formula	space group	theory	remark	E_ST (electron) [eV]
kyawthuite (BiSbO4)	C2/c	r²SCAN	no self-trapped carrier was found	0.00
BaTa2O6	#55	r²SCAN	no self-trapped carrier was found	0.00